Task: estimate the r2SCAN-D4/SMD//B3LYP-D4 result for the H3PO4-promoted hydrolytic cleavage of the Si(NH2)2-NH bond (Si–N) in cyclic Si(NH2)2NH(SiH2NH) (a cluster model for silicon nitride) in water (3 extra explicit H2O, [etchant] = 1 M, associative pathway) (remark: this method missed its lab check; the change with temperature is unreliable; probably overstates the barrier, as another protonated group would leave first; another path, with a much lower barrier, may be taken instead; ωB97M-V's Si-N barriers are far below those from measured etch rates).
Answer: per-bond log10 TST rate (rate in s⁻¹) for 1 M etchant at T = 80 °C 0.4 and per-bond log10 TST rate (rate in s⁻¹) for 1 M etchant at T = 160 °C 2.8